r²SCAN+U shifted to the HSE06 gap gives Li4MnFe3O8 [C2/m, no. 12] a refractive index at 589 nm (at 7° from a) of 2.02, a refractive index at 589 nm (nearly perpendicular to the ab plane) of 2.36 and a refractive index at 589 nm (along b) of 2.45.